With GGA-PBEsol, we obtain for Al3As2Sb (space group P3m1) (remark: doubtful) an average ε∞ of 10.66, an isotropic average of the lattice thermal conductivity tensor at 300 K of 32.52 W/(m K), a lattice contribution to the thermal conductivity normal to the c axis at 300 K of 36.64 W/(m K), a κL,c(300 K) of 24.29 W/(m K), an isotopically pure lattice thermal conductivity κ_pure at 300 K, averaged over x, y and z of 32.87 W/(m K) and a static refractive index n(0) averaged over directions of 3.265.

With r²SCAN, we obtain for Cs6Br5Cl (space group P-62m) an average ε∞ of 2.439, a static refractive index n(0) averaged over directions of 1.562 and a double refraction (ne − no) of 0.023.

Calculations on Cs2HgGeSe4 (space group I-42m) with GGA-PBEsol yield an average ε∞ of 5.917 and a static refractive index n(0) averaged over directions of 2.432.

Calculations on Fr4Br3I (space group Cmmm) with GAM yield an average ε∞ of 2.712 and a static refractive index n(0) averaged over directions of 1.647.

With GGA-PBEsol, we obtain for Al4GeSb2Te (space group I-42m) (remark: doubtful) an average ε∞ of 11.94 and a static refractive index n(0) averaged over directions of 3.456.

With r2SCAN+D3(BJ), we obtain for Ba2TiOS3 (space group Immm) (remark: doubtful) an average ε∞ of 7.208 and a static refractive index n(0) averaged over directions of 2.685.

With GGA-PBEsol, we obtain for Ba3Al2MoO9 (space group P-3m1) an average ε∞ of 5.197, a static refractive index n(0) averaged over directions of 2.280 and a double refraction (ne − no) of -0.003.

Calculations on Bi6O8S (space group R-3) with GGA-PBEsol yield an average ε∞ of 7.509 and a static refractive index n(0) averaged over directions of 2.740.

With r2SCAN+D3(BJ), we obtain for Li3AsO4 (space group I-42m) an average ε∞ of 2.682, a static refractive index n(0) averaged over directions of 1.638 and a double refraction (ne − no) of 0.009.

With GGA-PBEsol, we obtain for BeCuGaSe3 (space group Cm) (remark: doubtful) an average ε∞ of 9.154 and a static refractive index n(0) averaged over directions of 3.026.

Calculations on ordered Cs2CaTe1.5S0.5 (space group Cm) with r²SCAN yield an average ε∞ of 3.574 and a static refractive index n(0) averaged over directions of 1.890.

Calculations on Mg3Zn2Se5 (space group I-4m2) with GGA-PBEsol yield an average ε∞ of 5.681, a static refractive index n(0) averaged over directions of 2.383 and a double refraction (ne − no) of -0.048.

With r2SCAN+D4, we obtain for MgGaAlSeSTe2 (space group P1) (+0.5% biaxial strain in the (010) plane) an average ε∞ of 6.010 and a static refractive index n(0) averaged over directions of 2.451.

Calculations on dilead trioxide (Pb2O3) (space group P21/c) (+2% uniaxial strain along [100]) with GGA-PBEsol (remark: doubtful) yield an average ε∞ of 7.586 and a static refractive index n(0) averaged over directions of 2.754.

With r²SCAN, we obtain for pyrochlore scandium pyrosilicate (-1% biaxial strain in the (111) plane) an average ε∞ of 4.101, a static refractive index n(0) averaged over directions of 2.025 and a double refraction (ne − no) of 0.002. Measurements on unstrained Sc2Si2O7 (thortveitite, C2/m) find a refractive index of 1.756 (single crystal, at 589 nm, least principal value).

With r2SCAN+D3(BJ), we obtain for zinc-blende magnesium selenide (space group F-43m) (-1.2% biaxial strain in the (111) plane) an average ε∞ of 4.251, a static refractive index n(0) averaged over directions of 2.062 and a double refraction (ne − no) of 0.005. As measured, unstrained MgSe (phase not stated) has a refractive index of 2.42 (at 589 nm). As measured, unstrained MgSe (rock-salt, Fm-3m) has an electronic permittivity of 5.95.